| Formula | System | Method | Shortest bond from adsorbate O to surface W [Å] |
|---|---|---|---|
| atomic oxygen adsorbed on the clean (110) facet of W | areal density of adsorbates: 0.88 nm⁻² | vdW-DF2 | 2.08 |